DFT results

Task: estimate the r2SCAN result for monoclinic calcium tellurite in P2<sub>1</sub>, monoclinic (T = 300 K).
Answer: phononic part of the thermal conductivity for heat flow along the crystallographic a axis 0.71 W/(m·K), phonon thermal conductivity along b 1.2 W/(m·K) and lattice thermal conductivity κ<sub>l</sub> in the c direction 1.3 W/(m·K)